Compound & Space group & Method & Remark & ω_max(Γ) [cm^-1] \\
\hline
La4Ba2SO7 & R3m & PBEsol & without LO-TO splitting & 457 \\